Crystal	System	Functional	Remark	Average bond length for the stretching mode [angstrom]
Si(100)-(2×1), with one H on each dimer atom	band of the antisymmetric C-H stretch of CH3 bonded to Si (6 modes per cell) at the reacting site after the step Si-H* + SiMe3Cl → Si-SiMe3* + HCl, 1.2 nm² cell	rev-vdW-DF2	the product may have lower forms	1.103